{"formula": "BiGa2Se4", "sg": "P4/nnc", "xc": "r2SCAN+rVV10", "1D u_rms(Bi) at 0 K [Å]": 0.037, "1D u_rms(Ga) at 0 K [Å]": 0.045, "1D u_rms(Se) at 0 K [Å]": 0.045}
{"formula": "strontium platinum oxide (Sr2Pt3O9)", "sg": "I23", "xc": "r2SCAN", "1D u_rms(Sr) at 0 K [Å]": 0.044, "1D u_rms(Pt) at 0 K [Å]": 0.026, "1D u_rms(O) at 0 K [Å]": 0.053}
{"formula": "sodium tin phosphide (Na5SnP3)", "sg": "P21/c", "xc": "r2SCAN", "1D u_rms(Na) at 0 K [Å]": 0.076, "1D u_rms(Sn) at 0 K [Å]": 0.039, "1D u_rms(P) at 0 K [Å]": 0.057}
{"formula": "xenotime-type scandium orthoarsenate", "xc": "r2SCAN", "1D u_rms(Sc) at 0 K [Å]": 0.041, "1D u_rms(As) at 0 K [Å]": 0.033, "1D u_rms(O) at 0 K [Å]": 0.058}
{"formula": "ordered Sr0.5Ca0.5O", "sg": "I41/amd", "xc": "r2SCAN", "1D u_rms(Sr) at 0 K [Å]": 0.038, "1D u_rms(Ca) at 0 K [Å]": 0.047, "1D u_rms(O) at 0 K [Å]": 0.061}
{"formula": "λ-manganese(IV) oxide", "xc": "r2SCAN+U", "1D u_rms(Mn) at 0 K [Å]": 0.035, "1D u_rms(O) at 0 K [Å]": 0.050}
{"formula": "Sr6SeS5", "sg": "C2/m", "xc": "r2SCAN+rVV10", "1D u_rms(Sr) at 0 K [Å]": 0.042, "1D u_rms(Se) at 0 K [Å]": 0.043, "1D u_rms(S) at 0 K [Å]": 0.054}
{"formula": "strontium gallium oxide (Sr2Ga2O5)", "sg": "Pbca", "xc": "r2SCAN", "1D u_rms(Sr) at 0 K [Å]": 0.041, "1D u_rms(Ga) at 0 K [Å]": 0.038, "1D u_rms(O) at 0 K [Å]": 0.059}
{"formula": "alpha-iron(III) oxide-hydroxide", "xc": "r2SCAN+U", "1D u_rms(Fe) at 0 K [Å]": 0.039, "1D u_rms(O) at 0 K [Å]": 0.055, "1D u_rms(H) at 0 K [Å]": 0.126}
{"formula": "strontium magnesium ruthenium oxide (Sr6MgRu2O12)", "sg": "C2/m", "xc": "r2SCAN", "1D u_rms(Sr) at 0 K [Å]": 0.040, "1D u_rms(Mg) at 0 K [Å]": 0.047, "1D u_rms(Ru) at 0 K [Å]": 0.029, "1D u_rms(O) at 0 K [Å]": 0.060}
{"formula": "Ag2(NH3)4SO4", "sg": "P-421c", "xc": "r2SCAN+rVV10", "1D u_rms(Ag) at 0 K [Å]": 0.053, "1D u_rms(O) at 0 K [Å]": 0.075, "1D u_rms(N) at 0 K [Å]": 0.074, "1D u_rms(H) at 0 K [Å]": 0.141, "1D u_rms(S) at 0 K [Å]": 0.051}
{"formula": "barium gallium telluride (BaGa2Te4)", "sg": "P4/nbm", "xc": "r2SCAN+rVV10", "1D u_rms(Ba) at 0 K [Å]": 0.044, "1D u_rms(Ga) at 0 K [Å]": 0.046, "1D u_rms(Te) at 0 K [Å]": 0.042}
{"formula": "calcium copper vanadium telluride (CaCuVTe3)", "sg": "P21/m", "xc": "r2SCAN+rVV10", "1D u_rms(Ca) at 0 K [Å]": 0.058, "1D u_rms(Cu) at 0 K [Å]": 0.055, "1D u_rms(V) at 0 K [Å]": 0.050, "1D u_rms(Te) at 0 K [Å]": 0.040}
{"formula": "magnesium zinc fluoride (Mg2ZnF6)", "sg": "Pnnm", "xc": "r2SCAN", "1D u_rms(Mg) at 0 K [Å]": 0.051, "1D u_rms(Zn) at 0 K [Å]": 0.044, "1D u_rms(F) at 0 K [Å]": 0.060}
{"formula": "AgCrTeO6", "sg": "Cc", "xc": "r2SCAN", "1D u_rms(Ag) at 0 K [Å]": 0.037, "1D u_rms(Cr) at 0 K [Å]": 0.038, "1D u_rms(Te) at 0 K [Å]": 0.031, "1D u_rms(O) at 0 K [Å]": 0.055}
{"formula": "dysprosium orthogallate", "sg": "Pnma", "xc": "r2SCAN", "1D u_rms(Dy) at 0 K [Å]": 0.030, "1D u_rms(Ga) at 0 K [Å]": 0.035, "1D u_rms(O) at 0 K [Å]": 0.053}
{"formula": "bismuth ruthenium sulfide (BiRuS)", "sg": "P21/c", "xc": "r2SCAN", "1D u_rms(Bi) at 0 K [Å]": 0.029, "1D u_rms(Ru) at 0 K [Å]": 0.031, "1D u_rms(S) at 0 K [Å]": 0.044}
{"formula": "copper gallium aluminum sulfide (Cu2GaAlS4)", "sg": "I-42m", "xc": "r2SCAN", "1D u_rms(Cu) at 0 K [Å]": 0.052, "1D u_rms(Ga) at 0 K [Å]": 0.043, "1D u_rms(Al) at 0 K [Å]": 0.051, "1D u_rms(S) at 0 K [Å]": 0.049}
{"formula": "Ba2Mn2Bi2O", "sg": "P63/mmc", "xc": "r2SCAN+rVV10", "1D u_rms(Ba) at 0 K [Å]": 0.040, "1D u_rms(Mn) at 0 K [Å]": 0.047, "1D u_rms(Bi) at 0 K [Å]": 0.036, "1D u_rms(O) at 0 K [Å]": 0.063}
{"formula": "barium gadolinium zinc oxide (BaGd2ZnO5)", "sg": "Pnma", "xc": "r2SCAN", "1D u_rms(Ba) at 0 K [Å]": 0.039, "1D u_rms(Gd) at 0 K [Å]": 0.030, "1D u_rms(Zn) at 0 K [Å]": 0.040, "1D u_rms(O) at 0 K [Å]": 0.060}
{"formula": "La2SF4", "sg": "R-3m", "xc": "r2SCAN", "1D u_rms(La) at 0 K [Å]": 0.034, "1D u_rms(S) at 0 K [Å]": 0.054, "1D u_rms(F) at 0 K [Å]": 0.064}
{"formula": "LaY3V4O16", "sg": "C222", "xc": "r2SCAN", "1D u_rms(La) at 0 K [Å]": 0.032, "1D u_rms(Y) at 0 K [Å]": 0.036, "1D u_rms(V) at 0 K [Å]": 0.037, "1D u_rms(O) at 0 K [Å]": 0.061}
{"formula": "intermetallic Sc2Al", "sg": "P63/mmc", "xc": "r2SCAN", "1D u_rms(Sc) at 0 K [Å]": 0.051, "1D u_rms(Al) at 0 K [Å]": 0.056}
{"formula": "γ-Nb4N3", "xc": "r2SCAN", "1D u_rms(Nb) at 0 K [Å]": 0.034, "1D u_rms(N) at 0 K [Å]": 0.051}
{"formula": "thulium gold antimonide (Tm3Au3Sb4)", "sg": "I-43d", "xc": "r2SCAN", "1D u_rms(Tm) at 0 K [Å]": 0.037, "1D u_rms(Au) at 0 K [Å]": 0.035, "1D u_rms(Sb) at 0 K [Å]": 0.036}
{"formula": "palladium germanide (Pd21Ge8)", "sg": "I41/a", "xc": "r2SCAN", "1D u_rms(Pd) at 0 K [Å]": 0.040, "1D u_rms(Ge) at 0 K [Å]": 0.042}
{"formula": "strontium calcium iridium oxide (SrCa3IrO6)", "sg": "C2", "xc": "r2SCAN", "1D u_rms(Sr) at 0 K [Å]": 0.038, "1D u_rms(Ca) at 0 K [Å]": 0.048, "1D u_rms(Ir) at 0 K [Å]": 0.026, "1D u_rms(O) at 0 K [Å]": 0.058}
{"formula": "erbium ruthenium germanide (ErRu2Ge2)", "sg": "I4/mmm", "xc": "r2SCAN", "1D u_rms(Er) at 0 K [Å]": 0.038, "1D u_rms(Ru) at 0 K [Å]": 0.034, "1D u_rms(Ge) at 0 K [Å]": 0.037}
{"formula": "V2Si4O11", "sg": "P-1", "xc": "r2SCAN+U", "1D u_rms(V) at 0 K [Å]": 0.040, "1D u_rms(Si) at 0 K [Å]": 0.041, "1D u_rms(O) at 0 K [Å]": 0.057}
{"formula": "rhombohedral dichromium triselenide", "xc": "r2SCAN", "1D u_rms(Cr) at 0 K [Å]": 0.042, "1D u_rms(Se) at 0 K [Å]": 0.040}
{"formula": "barium aluminum phosphide (Ba3Al2P4)", "sg": "Pnma", "xc": "r2SCAN+rVV10", "1D u_rms(Ba) at 0 K [Å]": 0.041, "1D u_rms(Al) at 0 K [Å]": 0.052, "1D u_rms(P) at 0 K [Å]": 0.053}
{"formula": "BaMg2(PO4)2", "sg": "R-3", "xc": "r2SCAN", "1D u_rms(Ba) at 0 K [Å]": 0.040, "1D u_rms(Mg) at 0 K [Å]": 0.049, "1D u_rms(P) at 0 K [Å]": 0.039, "1D u_rms(O) at 0 K [Å]": 0.055}